Computed values

According to GGA-PBEsol, Hf$_{5}$TiTe$_{6}$ (space group P$\bar{6}$2m, No. 189) has a density of states within about 0.4 eV of the Fermi level of 0.263 states/eV per atom and an energy of mixing from TiTe and HfTe in the P-6m2 structure of 5.903 meV/atom.
According to GGA-PBEsol, the (110) facet of HfZrRuCo (space group F$\bar{4}$3m, No. 216) (d$_{slab}$ = 9.0 Å) has a density of states within about 0.2 eV of the Fermi level of 0.611 states/eV per atom and a largest spin moment on one atom of 0.000 μB.